First-principles data

crystal, symmetry, system, theory, remark, result
HfO4Zr, #7, "Mg_Hf–V_O center, polar orthorhombic phase, Hf and Zr in alternate (001) planes, charge +1, spin 1/2, on the O site with 2 Hf and 1 Zr at a mean 2.11 Å, about C1 symmetry, nucleus: O with 1 Hf at 2.09 Å and 2 Zr at 2.09 to 2.15 Å, 2.62 Å from the atom with the most spin", r²SCAN on HSE06 geometries, this charge is never the stable one, ¹⁷O nuclear quadrupole coupling e²Qq/h 1.07 MHz; integrated spin magnetization in the atom's Voronoi volume 0.038 electrons
orthorhombic HfO2, #29, "C_O–F_O center, charge +2, spin 1/2, on the O site with 3 Hf at a mean 2.10 Å and the O site with 3 Hf at a mean 2.10 Å, about C1 symmetry, nucleus: O with 3 Hf at 2.04 to 2.12 Å, 2.71 Å from the atom with the most spin", r²SCAN on HSE06 geometries, the electron may be partly the host's own, ¹⁷O nuclear quadrupole coupling e²Qq/h 1.74 MHz; integrated spin magnetization in the atom's Voronoi volume 0.023 electrons
sapphire (Al2O3), -, "Rh_i defect, charge 0, spin 1/2, about C1 symmetry, nucleus: O with 4 Al at 1.91 to 2.06 Å and 1 Rh at 2.26 Å, 2.26 Å from the atom with the most spin", r²SCAN on HSE06 geometries, -, ¹⁷O nuclear quadrupole coupling e²Qq/h 2.09 MHz; integrated spin magnetization in the atom's Voronoi volume 0.061 electrons
MgO, -, "Pt_Mg defect, charge 0, spin 1, about Oh symmetry, nucleus: O with 5 Mg at 2.02 to 2.12 Å and 1 Pt at 2.23 Å, 2.23 Å from the atom with the most spin, mean of 6 alike", r²SCAN on HSE06 geometries, -, ¹⁷O nuclear quadrupole coupling e²Qq/h -2.93 MHz; integrated spin magnetization in the atom's Voronoi volume 0.107 electrons
monoclinic Ga2O3, -, "Ca_Ga–Li_Ga center, charge -2, spin 1/2, on the Ga site with 4 O at a mean 1.84 Å and the Ga site with 6 O at a mean 2.00 Å, about C1 symmetry, nucleus: O with 2 Ga at 1.78 to 1.84 Å and 1 Li at 1.84 Å, 2.66 Å from the atom with the most spin", r²SCAN on HSE06 geometries, -, ¹⁷O nuclear quadrupole coupling e²Qq/h -5.14 MHz; integrated spin magnetization in the atom's Voronoi volume 0.090 electrons
cubic O3Y2, #206, "N_O–V_Y center, charge 0, spin 1, on the Y site with 6 O at a mean 2.28 Å, about C1 symmetry, nucleus: O with 4 Y at 2.29 to 2.31 Å, 3.71 Å from the atom with the most spin", DD-PBE0 on HSE06 geometries, "the sign means little, as η is near 1", ¹⁷O nuclear quadrupole coupling e²Qq/h 0.82 MHz
OZn, -, "Ag_Zn–N_O center, charge +2, spin 1, about Cs symmetry, nucleus: O with 4 Zn at 1.91 to 2.06 Å, 4.68 Å from the atom with the most spin", DD-PBE0 on HSE06 geometries, "the sign means little, as η is near 1", ¹⁷O nuclear quadrupole coupling e²Qq/h 1.32 MHz
α-quartz O2Si, -, "Al_Si–Ga_Si center, charge -1, spin 1/2, about C1 symmetry, nucleus: O with 1 Si at 1.58 Å and 1 Al at 1.70 Å, 2.71 Å from the atom with the most spin", r²SCAN on HSE06 geometries, -, ¹⁷O nuclear quadrupole coupling e²Qq/h -3.25 MHz; integrated spin magnetization in the atom's Voronoi volume 0.037 electrons
monoclinic O2Zr, -, "Al_Zr–Al_Zr center, charge -1, spin 1/2, about C1 symmetry, nucleus: O with 1 Al at 1.96 Å and 2 Zr at 2.02 to 2.04 Å, 2.54 Å from the atom with the most spin", r²SCAN on HSE06 geometries, this charge is never the stable one, ¹⁷O nuclear quadrupole coupling e²Qq/h -0.60 MHz; integrated spin magnetization in the atom's Voronoi volume 0.039 electrons
hexagonal La2O3, -, "Sn_La defect, charge -2, spin 1/2, about C1 symmetry, nucleus: O with 1 Sn at 2.31 Å and 3 La at 2.31 to 2.45 Å, 2.31 Å from the atom with the most spin, mean of 2 alike", r²SCAN on HSE06 geometries, this charge is never the stable one, ¹⁷O nuclear quadrupole coupling e²Qq/h -1.79 MHz; integrated spin magnetization in the atom's Voronoi volume 0.079 electrons
bixbyite In2O3, -, "N_O–V_In center, charge 0, spin 1, on the In site with 6 O at a mean 2.19 Å, about C1 symmetry, nucleus: O with 4 In at 2.17 to 2.22 Å, 2.91 Å from the atom with the most spin", r²SCAN on HSE06 geometries, "the sign means little, as η is near 1", ¹⁷O nuclear quadrupole coupling e²Qq/h -0.94 MHz
tetragonal HfO4Si, #141, "Fe_Hf defect, charge +1, spin 7/2, about C1 symmetry, nucleus: O with 1 Si at 1.66 Å and 1 Hf at 2.13 Å, 2.82 Å from the atom with the most spin", r²SCAN on HSE06 geometries, -, ¹⁷O nuclear quadrupole coupling e²Qq/h -9.52 MHz; integrated spin magnetization in the atom's Voronoi volume 0.609 electrons